DFT results

methyl-terminated amorphous SiO2 with residual OH (2.8 Si-CH3 and 1.4 OH per nm²), a model of SiOCH, reaction [C4H6O2]H* + RuO4 → [C4H6O2]ORuO2(OH)* at a full inhibitor layer of butanoic acid (bound by nPrCOOH + OH* → C4H7O2* + H2O; 0.7 per nm²), A = 1.45 nm², P = 10 Pa by transition-state theory on HSE06-D3(BJ)//r²SCAN+rVV10 (remark: not checked against measurements; its electronic state is in doubt; one patch of a glass that a learned potential made; the product can fall back, so it assumes a further step that takes 1 s; the slab may have a lower form; with estimated vibrations) => log10 of the net rate per site in s⁻¹, ignoring competing reactions (150 °C) -5.3, log10 of the net rate per site in s⁻¹, ignoring competing reactions (250 °C) -4.1, log10 of the net rate per site in s⁻¹, ignoring competing reactions (350 °C) -3.3